Q: What does RPBE ΔSCF on r2SCAN+rVV10 geometries give for an I atom (bonded to Hf, and to 3 Ir of the surface) of intact adsorbed HfI4 on adsorbate-free Ir (111) facet (coverage = 0.98/nm2) (remark: not checked against measurements; partly dissociated, with a bond stretched by over 18%; at best metastable, as a reacted form is lower)?
A: The core-level I 3d5/2 binding-energy shift (relative to I bonded to Hf in gaseous HfI4, after adding the adsorbate-free surface's work function) is -0.84 eV.

Q: What does r2SCAN ΔSCF on r2SCAN+rVV10 geometries give for an I atom (bonded to Hf; one of 4 alike) of intact adsorbed HfI4 on dehydrated amorphous SiO2 with strained, exposed Si sites and 1.4 free OH/nm² (coverage = 0.69/nm2) (remark: not checked against measurements; one small patch, and a learned potential made the glass; the surface is metastable, as it has a lower form; at best metastable, as a reacted form is lower)?
A: The core-level I 3d5/2 binding-energy shift (relative to I bonded to Hf in gaseous HfI4) is -1.14 eV, the initial-state part of the I 3d5/2 shift (relative to I bonded to Hf in gaseous HfI4) is -0.37 eV and the final-state (screening) part of the I 3d5/2 shift (relative to I bonded to Hf in gaseous HfI4) is -0.77 eV.